DFT results

crystal  functional  remark  Schottky barrier to the conduction band [eV]  Schottky barrier to the valence band [eV]
Cmcm HfGe2(010) on Pm-3m PbTiO3(110)  r2SCAN+rVV10 with HSE06 band edges  this method failed a lab check: a barrier's change between two metals on one substrate  0.29  2.42
Hf (10-10)/PtS (110)  r2SCAN+rVV10 with HSE06 band edges  this method failed a lab check: a barrier's change between two metals on one substrate  0.44  1.13